Simulation summary

r²SCAN predicts that the (101) surface of calcium gallium germanide Ca4GaGe [P4/mmm, #123] has an adsorption energy of whole NH3 in r2SCAN of -0.78 eV.
r²SCAN predicts that the (100) surface of ScSn3 [Cmcm] has an adsorption energy of whole NH3 in r2SCAN of -1.26 eV.
r²SCAN gives a La4Sn2NF(120) slab [Pmn2_1, #31] an adsorption energy of whole NH3 in r2SCAN of -0.95 eV.
r²SCAN predicts that a Sc5GeSe5(010) slab [C2/m, #12] has an adsorption energy of whole NH3 in r2SCAN of -1.11 eV.
r²SCAN predicts that the (010) surface of cobalt scandium selenide CoSc5Se5 [C2/m, #12] has an adsorption energy of whole NH3 in r2SCAN of -1.06 eV.
r²SCAN predicts that a HfSiO(101) slab [P4/nmm, #129] has an adsorption energy of whole NH3 in r2SCAN of -1.03 eV.
r²SCAN gives the (310) surface of Y4GaThS4 [I4/m] an adsorption energy of whole NH3 in r2SCAN of -0.97 eV.
r²SCAN gives an intermetallic CaMg6Cu6(011) slab [Immm, #71] an adsorption energy of whole NH3 in r2SCAN of -0.93 eV.
r²SCAN gives the (10-10) surface of Sr3Yb2As3 [P63/mcm] an adsorption energy of whole NH3 in r2SCAN of -0.71 eV.
r²SCAN predicts that the (111) surface of LuMgNi4 [F-43m] has an adsorption energy of whole NH3 in r2SCAN of -1.10 eV.
r²SCAN predicts that the (001) surface of lanthanum zinc oxide La4Zn2O [I4/mmm, #139] has an adsorption energy of whole NH3 in r2SCAN of -0.74 eV.
r²SCAN predicts that a Ga4Al12GeAs15(10-11) slab [R3m, #160] has an adsorption energy of whole NH3 in r2SCAN of -1.63 eV.
r²SCAN gives the (001) surface of Sr4ON [P2/m] an adsorption energy of whole NH3 in r2SCAN of -0.80 eV.
r²SCAN predicts that the (110) surface of manganese silicide Mn5Si2 [P4_12_12, #92] has an adsorption energy of whole NH3 in r2SCAN of -1.00 eV.
r²SCAN predicts that the (112) surface of La2Cu2Ge3 [Cmcm] has an adsorption energy of whole NH3 in r2SCAN of -0.88 eV.
r²SCAN gives a La5NSe4(001) slab [I4/m, #87] an adsorption energy of whole NH3 in r2SCAN of -0.74 eV.